DFT results

At the DFT-r2SCAN level, Si on Ga's site at the As core of the 90° Shockley partial in GaAs (F-43m) (Burgers vector 1/6⟨112⟩, line along ⟨110⟩, glide plane (111), core structure: glide set, with the double-period reconstruction, one defect per 16.0 Å of line) shows a distance between silicon and its closest atom in the bulk, charge +1 of 2.4 Å and a q_Löwdin(Si), bulk, defect charge +1 of 0.38 e.

At the DFT-r2SCAN level, Si substituting for Al at the unstable stacking fault for 1/6[11-2] slip on (111) in aluminum (Fm-3m) shows a distance between silicon and its closest atom, for Si on the site nearest the fault plane of 2.768 Å, a dNN(Si) far from the fault of 2.803 Å and a relaxation volume far from the fault of -2.4 Å³.

At the DFT-r2SCAN level, substitutional Si on the Ge site at the 90° Shockley partial dislocation in germanium (Fd-3m) (Burgers vector 1/6⟨112⟩, line along ⟨110⟩, glide plane (111), core structure: glide set, with the double-period reconstruction, one defect per 16.1 Å of line) shows a nearest-neighbor distance of Si at the dislocation core, charge state 0 of 2.36 Å, a Loewdin partial charge of the silicon atom at the dislocation core, for overall defect charge 0 of 0.14 e, a distance from the dislocation core center to the most stable site, q = 0 of 4.5 Å and an excess Voronoi cell volume in the defect-free core at its preferred segregation site (charge state 0) of -5.8 %.

According to DFT-r2SCAN, silicon on a carbon site at an antiphase domain boundary lying on (110) in silicon carbide (F-43m) (after a lateral shift from the ideal structure, charge state 0) has a distance between silicon and its closest atom, for Si on the site nearest the fault plane of 1.824 Å, a dNN(Si) far from the fault of 2.147 Å and a relaxation volume far from the fault of 15.9 Å³.

According to DFT-PBEsol, Si on Ir's site at the 1/2⟨110⟩ edge dislocation in Ir (Fm-3m) (Burgers vector 1/2⟨110⟩, line along ⟨112⟩, glide plane (111), one defect per 9.4 Å of line) has a Si nearest-neighbour distance in bulk of 2.69 Å and a q_Löwdin(Si), bulk of -0.22 e.

At the DFT-r2SCAN level, substitutional Si on the Ga site at a mixed-type threading dislocation with b = a + c in gallium nitride (P6_3mc) (b = 1/3⟨11-23⟩, line direction [0001], slip plane (1-100), lowest-energy core found, one defect every 10.4 Å along the line) shows a nearest-neighbor distance of Si at the dislocation core, charge state +1 of 1.71 Å, a Loewdin partial charge of the silicon atom at the dislocation core, for overall defect charge +1 of 1.47 e, a distance from the dislocation core center to the most stable site, q = +1 of 2.2 Å and an excess Voronoi cell volume in the defect-free core at its preferred segregation site (charge state +1) of 1.9 %.

According to RPBE, Si_Co at an edge ⟨a⟩ dislocation with a prismatic glide plane in cobalt (P6_3/mmc) (slip vector 1/3⟨11-20⟩, slip plane (1-100), dislocation line parallel to [0001], linear defect density 1 per 8.2 Å) has a Si nearest-neighbour distance in bulk of 2.51 Å, a q_Löwdin(Si), bulk of -0.68 e and a Hirshfeld moment on the Si atom in the bulk crystal of 0.12 μ_B.